Calculated properties

- Ge6SeTe5 (No. 8): r2SCAN meta-GGA shortest distance from Ge to its first shell of neighbours 2.598 Å, longest distance from Ge to its first shell of neighbours 3.327 Å
- Zn3Al2Ge3N8 (No. 35): DFT (PBEsol) formation energy -0.43 eV/atom